Computed values

| Formula | Space group | System | experiment | Method | Remark | Surface energy γ [J/m^2] |
|---|---|---|---|---|---|---|
| wurtzite indium monoantimonide | - | (112̄0) surface plane, 4.7 Å thick layer | - | DFT-PBE | - | 0.27 |
| orthorhombic NiSi₂Zr | Pmn2₁ | (010) surface plane, 17.2 Å thick layer | - | DFT-PBE | - | 2.04 |
| Pd (palladium) | - | (111) surface plane, 6.7 Å thick layer | Pd (fcc, Fm-3m): mean surface energy 2.1 J/m² | DFT-PBEsol | - | 1.74 |
| monoclinic AsIn₄P₂Sb | Cm | (010) surface plane, 6.6 Å thick layer | - | PET-OMAD-S (machine-learned potential) | - | 0.57 |
| orthorhombic CdSb (cadmium monoantimonide) | Pbca | (001) surface plane, 17.1 Å thick layer | - | DFT-PBEsol | - | 0.32 |
| hcp scandium | - | (101̄0) surface plane, 11.4 Å thick layer | - | DFT-PBE | doubtful: it includes the strain energy of another functional's geometry | 1.21 |
| tetragonal CGe₂Si₂Sn | I4̄m2 | (100) surface plane, 5.5 Å thick layer | - | PET-OMAD-S (machine-learned potential) | - | 0.80 |
| cubic MoNiSi | F4̄3m | (110) surface plane, 9.9 Å thick layer | - | DFT-PBE | - | 1.74 |
| AgInSn | Cm | (010) surface, 10.6 Å film | - | PBE+D3(BJ) | doubtful: it includes the strain energy of another functional's geometry | 0.75 |
| rhombohedral AlInTe₃ | R3̄ | (0001) surface plane, 13.0 Å thick layer | - | DFT-PBEsol | - | 0.11 |
| tetragonal zirconium oxide | - | (100) surface plane, 7.2 Å thick layer | ZrO2 (tetragonal, P42/nmc): mean surface energy 0.9 J/m² (powder, nanostructure, surface enthalpy, nanocrystalline, area from XRD crystallite size, oxide melt solution calorimetry) | DFT (LDA) | doubtful: it includes the strain energy of another functional's geometry | 1.35 |
| orthorhombic NiSi (nickel monosilicide) | Pmmn | (001) surface plane, 4.7 Å thick layer | - | DFT-r2SCAN | doubtful: it includes the strain energy of another functional's geometry | 1.82 |
| monoclinic CoNiSi₂ | P2₁ | (100) surface plane, 13.2 Å thick layer | - | MACE-MPA-0 (machine-learned potential) | - | 1.96 |
| ilmenite-type NaNbO3 | R-3 | (10-11) surface, 13.4 Å film | - | MACE-MPA-0 (machine-learned potential) | - | 0.61 |
| monoclinic CaCo₄Si₄Zr | C2/m | (010) surface plane, 3.8 Å thick layer | - | MACE-MPA-0 (machine-learned potential) | - | 1.90 |
| RuAg2 | Fm-3m | (111) surface, 3.6 Å film | - | DFT-PBEsol | doubtful: it includes the strain energy of another functional's geometry | 0.93 |